At the GGA-PBE level, the neutral point defect V<sub>N</sub> (site 4 of 4) in monoclinic Mg<sub>2</sub>GeSiN<sub>4</sub> (Pc) (32-atom host supercell) shows a calculated max. energy gap near E<sub>F</sub> of 1.932 eV and a calculated E<sub>LUMO</sub> − E<sub>HOMO</sub> of 0.386 eV.

At the GGA-PBE level, the (11-20) surface plane of rhombohedral ordered GaP<sub>0.8</sub>As<sub>0.2</sub> (R3m) (3.9 Å slab) shows a specific surface energy of 0.53 J/m².

According to r²SCAN, the neutral point defect As<sub>Ga</sub> in CuAu-ordered Ga<sub>0.5</sub>Al<sub>0.5</sub>As (64-atom host supercell) has a calculated max. energy gap near E<sub>F</sub> of 0.604 eV and a calculated E<sub>LUMO</sub> − E<sub>HOMO</sub> of 0.604 eV.

At the PET-MAD-S 1.6 (machine-learned potential) level, the (001) surface plane of MnP-type palladium monosilicide (6.2 Å slab) shows a specific surface energy of 1.59 J/m².

According to HSEsol, the point defect Mo<sub>W</sub> in a sheet of tungsten(IV) telluride (WTe<sub>2</sub>) (1 out of 12) has a valence band maximum below the vacuum level of 5.14 eV.

At the GGA-PBE level, the neutral point defect V<sub>N</sub> (next to 3 Ge) in tetragonal ordered Ge<sub>2.5</sub>Si<sub>0.5</sub>N<sub>4</sub> (I-4) (28-atom simulation cell, with respect to the elemental phases) (remark: doubtful: it includes the strain energy of another functional's geometry) shows a formation energy E<sub>f</sub> of 2.13 eV.

According to GGA-PBE, a (100)-oriented film of Pd<sub>2</sub>CaAs<sub>2</sub> (thickness ≈ 9 Å, indices referred to the ordered cell, Ge substituted for the outermost As) has an E<sub>vac</sub> − E<sub>F</sub> of 4.10 eV.

At the r²SCAN level, As substituting for Pb (6-fold site) in Rh3Pb2Se2 (R-3m) (1 in 8) shows a length of lattice vector a of 5.785 Å, a c of 14.39 Å, an avg. dopant–NN distance (6 neighbors) of 2.647 Å and a change in average atomic volume of -1.249 %.

At the GGA-PBE level, the point defect Ni<sub>Co</sub> in alpha′-FeCo (1 out of 16) shows a substitution energy E<sub>sub</sub> of 0.30 eV.

According to GGA-PBEsol, orthorhombic Pt<sub>3</sub>Cs<sub>2</sub>S<sub>4</sub> (Fmmm) has a static dielectric constant of 9.8.

At the GGA-PBEsol level, the (10-10) surface plane of rhombohedral FeNi (R-3m) (5.7 Å slab) shows an E<sub>vac</sub> − E<sub>F</sub> of 4.68 eV.

At the GGA-PBEsol level, the (0001) surface plane of hexagonal Al<sub>3</sub>Lu (P6<sub>3</sub>/mmc) (6.9 Å slab) shows a specific surface energy of 1.34 J/m².